Computed values

## the (105)[010] symmetric tilt grain boundary in C11b WSi2
GGA-PBEsol results
remark: not checked against measurements
interfacial work of separation: 3.82 J m⁻²

## gas-phase ligand exchange RuCp2 + AlCl3 → RuCpCl + AlCpCl2
ωB97M-V//ωB97X-D3(BJ) results
remark: not checked against measurements
ΔHr(T = 298 K): 247.3 kJ mol⁻¹
reaction free energy ΔG at 100 °C and 1 bar: 219.3 kJ mol⁻¹
reaction free energy ΔG at 200 °C and 1 bar: 212.4 kJ mol⁻¹
reaction free energy ΔG at 300 °C and 1 bar: 205.6 kJ mol⁻¹
reaction free energy ΔG at 400 °C and 1 bar: 198.9 kJ mol⁻¹